## p(2×2) buckled-dimer reconstruction of clean Si(100), band of the N-C stretch of CH2 bonded to C and N (mixed with the N-C stretch of CH3 bonded to N; the higher in wavenumber of 2 such; 2 modes per cell) at the reacting site after the step Hf(NEtMe)4 → Hf(NEtMe)3* + NEtMe*, supercell cross-section 1.2 nm²
DFT-PBEsol results
remark: not checked against measurements; the product may have lower forms; rough, from few k-points
infrared intensity (per cell, summed over both in-plane directions): 190 km/mol

## a-SiO2 (4.1 OH/nm²), band of the Si-O stretch of OH bonded to Si (mixed with the motion of the slab's own bonds; the lower in wavenumber of 2 such; one mode per cell) at the reacting site before the step O-H* + O-SiMe2(NMe2)* → (O)2SiMe2* + HNMe2 (earlier: SiMe2(NMe2)2 binds at O-H and loses NMe2 as HNMe2), supercell cross-section 1.5 nm²
DFT-PBEsol results
remark: not checked against measurements; one small patch, and a learned potential made the glass
infrared intensity (per cell, field normal to the surface): 5.5 km/mol